PBEsol gives the band of the rock of CH3 bonded to N (the 3rd highest in wavenumber of 3 such; 2 modes per cell) at the reacting site after the step SiMe3(NMe2) → SiMe3* + NMe2* on adsorbate-free (0001) surface of the α polymorph of Al2O3 (1.4 nm² cell) (remark: not checked against measurements; the product may have lower forms) an integrated IR absorption intensity per cell, polarised along the surface normal of 0.0 km/mol.
HSE06+rVV10 on r2SCAN+rVV10 geometries predicts that one Hf atom on free-standing pristine monolayer 1T-SnS2 (remark: the same calculation in r2SCAN+rVV10 missed its lab check; may not be converged) has an E_ads at the most favorable site, referenced to the isolated atom, positive for binding of 8.95 eV and a saddle-point energy for permeation relative to the free atom of -5.28 eV.
r2SCAN + T-matrix and Boltzmann transport predicts that a Sb dopant on a Ga site in zinc-blende GaAs (neutral) (remark: this method missed its lab check; rough, as its electronic state depends on the k-points) has a defect density threshold for 10% suppression of κ_ph at T = 300 K of 1.6e+18 per cm³ and a defect density threshold for 50% suppression of κ_ph at T = 300 K of 4.2e+19 per cm³.
RPBE predicts that Al (Fm-3m, no. 225) (in tension along [210], other stresses relaxed) (remark: not checked against measurements) has an engineering tensile strain at peak stress of 15 %.
LAK on r2SCAN geometries predicts that an In atom (neighbours O at 2.03, 2.05, 2.09 and 2.17 Å; nearest metal Zn at 3.01 Å; 3.83 Å from the defect) at an O vacancy (charge +1; the missing O was bonded to 1 In, 1 Ga and 1 Zn; nearest metals In at 2.1 Å, Ga at 2.2 Å, Zn at 2.4 Å, Zn at 3.2 Å and Ga at 3.2 Å) in amorphous In-Ga-Zn-O (In:Ga:Zn = 1:3:6) (remark: not checked against measurements; a learned potential made the glass; it may ionize in a larger cell; the isotropic part lacks core polarization; this form is never the stable one in HSE06) has an A_iso(¹¹⁵In) of 172 MHz, a smallest-magnitude eigenvalue of the In-115 hyperfine matrix of 170 MHz, a principal hyperfine parameter A_ii of ¹¹⁵In (second largest in magnitude) of 170 MHz and a ¹¹⁵In HFCC (largest-magnitude principal component) of 176 MHz.
r2SCAN predicts that an interstitial Ni impurity in hydrogenated silicon nitride dielectric (amorphous SiN:H, [H] = 20 at.%) (charge +1, mean over cells) (remark: not checked against measurements; the glass is a bond-switching model) has an energy barrier to migrate 10 Å from the most stable site of 1.56 eV.
transition-state theory on HSE06-D3(BJ)//r2SCAN+rVV10 gives the reaction SiCl4(g) → SiCl3* + Cl* (dissociative adsorption) at the two atoms of one dimer (bare Si and bare Si) on otherwise Cl-passivated Si(001)-(2 × 1) surface (2.36 nm² cell) (remark: r2SCAN+rVV10 missed its lab check on barriers) a log10 reaction rate (s⁻¹ per free site, from the gas, 1 Torr, 400 °C) of 1.5, a log10 reaction rate (s⁻¹ per free site, from the gas, 1 Torr, 600 °C) of 1.6, a log10 reaction rate (s⁻¹ per free site, from the gas, 1 Torr, 800 °C) of 1.6, a log10 reaction rate (s⁻¹ per free site, from the gas, 1 Torr, 1000 °C) of 1.7, a lg(k/s⁻¹) for passage over the barrier from the adsorbed state at 400 °C of 8.1 and a lg(k/s⁻¹) for passage over the barrier from the adsorbed state at 600 °C of 9.0.
r2SCAN-D4//ωB97X-D3(BJ) gives the gas-phase dissociation GeH2(NHMe2) → GeH2 + HNMe2 (remark: not checked against measurements) a D_0 of 1.31 eV.